Computed values

* RuBi₄I₂ (space group I4/m): r2SCAN+rVV10 mass per unit volume 8.25 g/cm³, ΔE vs. competing phases -23 meV/atom, energy of cohesion 3.05 eV/atom